Computed values

CsCl-type ClRb by r²SCAN0 → calculated min. direct gap 7.64 eV, theoretical density 3.33 g/cc, energy above the lowest-energy combination of other phases 23 meV/atom; vs lab value: ClRb (Fm-3m): band gap = 8.29 eV; ClRb (halite type, Fm-3m): density = 2.8 g/cm³
CuO (space group Cccm, orthorhombic) by DFT (PBEsol) → magnetic moment 0.00 μB per atom
AcN$_2$Pr (space group Pna2$_1$, orthorhombic), temperature: 1200 by PET-OMat corrected by r²SCAN → average linear CTE (300–1200 K, MD with a DFT-corrected MLIP) -0.4 ppm/K, magnitude of the average coefficient of linear thermal expansion between 300 and 1200 K 0.4 ppm/K
Fe3Co4Ga (space group R-3m) by DFT (r2SCAN) → largest atomic magnetic moment 3.06 Bohr magnetons, spontaneous magnetization 1.91 T, Fermi-level spin polarization magnitude 100 %, ferromagnetic stabilization energy relative to the lowest competing magnetic order 85 meV per magnetic atom
O$_2$Te (space group P$\bar{3}$, trigonal) by r²SCAN+rVV10 → theoretical density 6.30 g/cc, energy above the lowest-energy combination of other phases 235 meV/atom, energy of cohesion 3.62 eV per atom; vs lab value: O2Te (P41212): cohesive energy = 3.57 eV per atom (heats of formation); O2Te (paratellurite, P41212): density = 6.017 g/cm³ (calculated from X-ray cell)
ordered Sr$_{0.5}$Ca$_{0.5}$Co$_2$As$_2$ (space group P4/mmm, tetragonal) by DFT (r2SCAN) → magnetic moment 0.31 μB per atom
Ac$_3$S$_3$Sb (space group R3c, rhombohedral) by r²SCAN+rVV10 → calculated min. direct gap 1.03 eV
Pt$_3$Sn$_4$Zn$_3$ (space group Im$\bar{3}$m, cubic) by DFT (r2SCAN) → magnetic moment 0.00 μB per atom
GaLiO$_6$Si$_2$ (space group Pma2, orthorhombic), temperature: 1200 by PET-MAD corrected by r²SCAN, by heating in classical dynamics → onset temperature of the first change in average crystal symmetry in MD heating runs using a DFT-corrected machine-learning potential 188 K
AlHSnSr (space group P6$_3$mc, hexagonal) by hybrid DFT (HSE06) → calculated min. direct gap 1.21 eV
O$_4$SZn (space group I$\bar{4}$, tetragonal) by DFT (r2SCAN) → magnetic moment 0.00 μB per atom
Cl$_4$SeTl$_2$ (space group P4/mmm, tetragonal) by r²SCAN+rVV10 → theoretical density 4.93 g/cc, energy above the lowest-energy combination of other phases 75 meV/atom, energy of cohesion 2.66 eV per atom
NiCl2 (space group Imm2) by r²SCAN+U+rVV10 → largest atomic magnetic moment 1.65 Bohr magnetons, spontaneous magnetization 0.00 T, ferromagnetic stabilization energy relative to the lowest competing magnetic order -5 meV per magnetic atom; vs lab value: NiCl2 (CdCl2 type, R-3m): ordered moment = 2.11 μB (for Ni)
FLiO$_3$S (space group P1, triclinic) by DFT (r2SCAN) → E$_f$ -1.89 eV per atom
KSn2Cl5 (space group I4/mcm) by r²SCAN+rVV10 → average volume per atom 26.9 A^3/atom
TiAgZn (space group P63/mmc) by DFT (PBEsol) → average volume per atom 15.3 A^3/atom